Simulation summary

DFT (r2SCAN) predicts that rhombohedral CsClF6 (space group R-3m, rhombohedral) (-2% uniaxial deformation along [11-20]) (remark: doubtful: two programs disagree under PBEsol) has a mean atomic volume of 18 Å3/atom.
MS-B86bl gives tetragonal HfNi2Si2 (space group I4/mmm, tetragonal) (-1% uniaxial deformation along [001]) a D(E) averaged from about 0.2 eV below to about 0.2 eV above E_F of 0.484 states/eV per atom, an E_strain of 0.499 meV per atom and a uniaxial stress (tension positive) of -1.493 GPa.
DFT (r2SCAN) predicts that tetragonal TaPt3Zn2 (space group P4/mmm, tetragonal) (keeping the VPt3Zn2 lattice) has a softest optical mode frequency at q = 0 (negative if unstable) of 66.00 1/cm.
DFT (r2SCAN) gives trigonal TaCrC (space group P3m1, trigonal) (biaxially strained by +1.5% in the (11-20) plane) a softest optical mode frequency at q = 0 (negative if unstable) of 179.3 1/cm.
vdW-DF3-opt1 gives KVBr6 (space group F-43m) a formation enthalpy of -1.2 eV atom⁻¹.
DFT (r2SCAN) gives trigonal Sr3Ti2ZrO9 (space group P-3m1, trigonal) a formation enthalpy of -3.5 eV atom⁻¹.
hybrid DFT (HSE06) predicts that rhombohedral MnHfBr6 (space group R-3, rhombohedral) has a largest local magnetic moment (spin contribution) of 4.679 Bohr magnetons.
DFT (r2SCAN) gives orthorhombic SnCSi6 (space group Pmm2, orthorhombic) a mean atomic volume of 19 Å3/atom.